DFT results

| crystal | symmetry | case | method | result |
|---|---|---|---|---|
| N2Sr3 | No. 12 | uniaxial [100] strain of -1.5% | GGA-PBEsol | hole mass (harmonic mean over directions) 1.413 m_e; energy relative to the unstrained cell 0.517 meV/atom; uniaxial stress, positive in tension -0.517 GPa |
| C10H10Br2N2Pd | C2/m | - | r²SCAN+rVV10 | volume 11.7 Å³/atom |
| Ba2Nb5O9 | No. 123 | +2% isotropic strain within the (001) plane | PET-OMat-S (machine-learned potential) | energy relative to the unstrained cell 11.86 meV/atom; mean in-plane stress, positive in tension 6.597 GPa |
| BiCu2LaO4 | No. 164 | in the LaYCu2O4 lattice | SevenNet-l3i5 (machine-learned potential) | bulk modulus 129 GPa |